{"formula": "baddeleyite-type HfO2", "case": "Nb-Si pair (Nb_Hf–Si_Hf), charge 0, spin 1/2, about C1 symmetry, nucleus: O with 2 Hf at 2.04 to 2.10 Å and 1 Nb at 2.07 Å, 2.07 Å from the atom with the most spin", "xc": "r²SCAN on HSE06 geometries", "remark": "in a test radical the isotropic part was over 25% off the all-electron value", "¹⁷O isotropic hyperfine coupling constant [MHz]": -0.35, "axial component of the ¹⁷O hyperfine tensor, (A∥ − A_iso)/2 [MHz]": -3.01}
{"formula": "HfZrO4", "sg": "No. 7", "case": "La-Si pair (La_Hf–Si_Hf), polar orthorhombic phase, Hf and Zr in alternate (001) planes, charge 0, spin 1/2, about C1 symmetry, nucleus: O with 1 Si at 1.69 Å, 1 Zr at 2.26 Å and 1 La at 2.61 Å, 2.09 Å from the atom with the most spin", "xc": "PBEsol on HSE06 geometries", "remark": "a lower, rearranged state exists", "¹⁷O isotropic hyperfine coupling constant [MHz]": -61.3, "axial component of the ¹⁷O hyperfine tensor, (A∥ − A_iso)/2 [MHz]": -50.1, "¹⁷O nuclear quadrupole coupling e²Qq/h [MHz]": 5.90, "∫(ρ↑ − ρ↓) dV over the atom's Voronoi cell [electrons]": 0.314}
{"formula": "m-ZrO2", "case": "Mo replacing Zr (Mo_Zr), charge 0, spin 1, about C1 symmetry, nucleus: O with 1 Mo at 2.12 Å and 3 Zr at 2.16 to 2.26 Å, 2.12 Å from the atom with the most spin", "xc": "hybrid DFT (HSE06)", "¹⁷O isotropic hyperfine coupling constant [MHz]": -0.18, "axial component of the ¹⁷O hyperfine tensor, (A∥ − A_iso)/2 [MHz]": -2.52, "¹⁷O nuclear quadrupole coupling e²Qq/h [MHz]": -2.09, "η_EFG": 0.26, "∫(ρ↑ − ρ↓) dV over the atom's Voronoi cell [electrons]": 0.044, "local p-channel spin population (PAW-sphere projection) [electrons]": 0.012}
{"formula": "monoclinic Ga2O3", "case": "Al-Li pair (Al_Ga–Li_Ga), charge +1, spin 3/2, on the Ga site with 4 O at a mean 1.84 Å and the Ga site with 6 O at a mean 2.00 Å, about C1 symmetry, nucleus: O with 3 Ga at 1.85 to 2.01 Å, 4.93 Å from the atom with the most spin", "xc": "r²SCAN on HSE06 geometries", "remark": "the ground state is unsure; in a test radical the isotropic part was over 25% off the all-electron value", "¹⁷O isotropic hyperfine coupling constant [MHz]": -14.2, "axial component of the ¹⁷O hyperfine tensor, (A∥ − A_iso)/2 [MHz]": -9.82}